DFT results

We ran r²SCAN on Ca8CuSn2 (C2/m, #12) and found that its shear elastic modulus is 16.7 GPa, its elastic modulus (E) is 41.7 GPa, its Poisson's ratio (μ) is 0.25, its theoretical density is 2.96 g/cc, its modulus of hydrostatic compression is 25.8 GPa and its universal anisotropic index is 1.7.
We ran r²SCAN on BeB12C2 (R-3m, #166) and found that its shear elastic modulus is 180 GPa, its elastic modulus (E) is 428 GPa, its Poisson's ratio (μ) is 0.19, its theoretical density is 2.43 g/cc, its modulus of hydrostatic compression is 228 GPa and its universal anisotropic index is 0.59.
When Y5Ga2B8 (P4/mbm, #127) is calculated with r²SCAN, the shear elastic modulus is 84.7 GPa, the elastic modulus (E) is 205 GPa, the Poisson's ratio (μ) is 0.21, the theoretical density is 5.13 g/cc, the modulus of hydrostatic compression is 117 GPa and the universal anisotropic index is 0.14.
When CaPd2Zn (R-3m, #166) is calculated with r²SCAN, the shear elastic modulus is 26.4 GPa, the elastic modulus (E) is 68.7 GPa, the Poisson's ratio (μ) is 0.30, the theoretical density is 6.75 g/cc, the modulus of hydrostatic compression is 52.8 GPa and the universal anisotropic index is 1.9.
When CeCuSe2 (P21/c, #14) is calculated with r²SCAN, the shear elastic modulus is 33.8 GPa, the elastic modulus (E) is 86.2 GPa, the Poisson's ratio (μ) is 0.27, the theoretical density is 6.57 g/cc, the modulus of hydrostatic compression is 62.6 GPa and the universal anisotropic index is 0.28.
We ran r²SCAN on Pt3Cu7 (C2/m, #12) and found that its shear elastic modulus is 60.5 GPa, its elastic modulus (E) is 164 GPa, its Poisson's ratio (μ) is 0.36, its theoretical density is 13.4 g/cc, its modulus of hydrostatic compression is 195 GPa and its universal anisotropic index is 1.7.
We ran r²SCAN+rVV10 on BaSrVS4 (P21/m) and found that its shear elastic modulus is 15.7 GPa, its elastic modulus (E) is 41.3 GPa, its Poisson's ratio (μ) is 0.31, its theoretical density is 3.70 g/cc, its modulus of hydrostatic compression is 34.7 GPa and its universal anisotropic index is 2.4.
When Ni2Pt3Zn4 (C2/m, #12) is calculated with r²SCAN, the shear elastic modulus is 52.3 GPa, the elastic modulus (E) is 143 GPa, the Poisson's ratio (μ) is 0.37, the theoretical density is 13.3 g/cc, the modulus of hydrostatic compression is 186 GPa and the universal anisotropic index is 1.1.
We ran r²SCAN+U on SrCr(PO4)2 (C2/m, #12) and found that its shear elastic modulus is 53.7 GPa, its elastic modulus (E) is 132 GPa, its Poisson's ratio (μ) is 0.23, its theoretical density is 3.68 g/cc, its modulus of hydrostatic compression is 71.0 GPa and its universal anisotropic index is 0.62.
We ran r²SCAN on TiVCu (P4/nmm, #129) and found that its shear elastic modulus is 62.2 GPa, its elastic modulus (E) is 160 GPa, its Poisson's ratio (μ) is 0.29, its theoretical density is 6.42 g/cc, its modulus of hydrostatic compression is 127 GPa and its universal anisotropic index is 0.30.
We ran r²SCAN on Ta4Au2CN (P-3m1) and found that its shear elastic modulus is 94.8 GPa, its elastic modulus (E) is 251 GPa, its Poisson's ratio (μ) is 0.32, its theoretical density is 16.2 g/cc, its modulus of hydrostatic compression is 236 GPa and its universal anisotropic index is 0.02.
We ran r²SCAN+U on KCrO2 (R-3m) and found that its shear elastic modulus is 81.0 GPa, its elastic modulus (E) is 201 GPa, its Poisson's ratio (μ) is 0.24, its theoretical density is 4.25 g/cc, its modulus of hydrostatic compression is 129 GPa and its universal anisotropic index is 0.56.
We ran r²SCAN on Chevrel-phase YbMo6S8 and found that its shear elastic modulus is 32.0 GPa, its elastic modulus (E) is 84.2 GPa, its Poisson's ratio (μ) is 0.32, its theoretical density is 6.06 g/cc, its modulus of hydrostatic compression is 72.4 GPa and its universal anisotropic index is 1.8.
We ran r²SCAN on half-Heusler LuAuSn and found that its shear elastic modulus is 49.8 GPa, its elastic modulus (E) is 127 GPa, its Poisson's ratio (μ) is 0.28, its theoretical density is 11.3 g/cc, its modulus of hydrostatic compression is 95.7 GPa and its universal anisotropic index is 0.15.
We ran r²SCAN+rVV10 on MnTi2S6 (C2/m) and found that its shear elastic modulus is 19.7 GPa, its elastic modulus (E) is 50.4 GPa, its Poisson's ratio (μ) is 0.28, its theoretical density is 3.26 g/cc, its modulus of hydrostatic compression is 30.8 GPa and its universal anisotropic index is 10.
When LaYNi2Ge2 (P-3m1, #164) is calculated with r²SCAN, the shear elastic modulus is 36.1 GPa, the elastic modulus (E) is 96.3 GPa, the Poisson's ratio (μ) is 0.34, the theoretical density is 6.83 g/cc, the modulus of hydrostatic compression is 93.4 GPa and the universal anisotropic index is 0.50.